crystal & case & functional & remark & energy of the reaction's starting structure, taking the isolated uncharged passivated site plus NH$_3$ in vacuum as zero [eV] & relative energy of the transition structure (zero: neutral passivated defect alone + gaseous NH$_3$) [eV] & relative energy of the final state (zero = neutral passivated site alone + NH$_3$ gas) [eV] \\
\hline
near-interface Si dangling bond (back bonds: 2 Si, 1 O) in SiO$_2$ on Si(001) & 1.2 Å into the Si from interface 1, total charge 0, reaction: Si-H + NH3 → Si-NH2 + H2 & r2SCAN & one path at one site in one model; not checked against measurements & -0.21 & 0.61 & -0.33 \\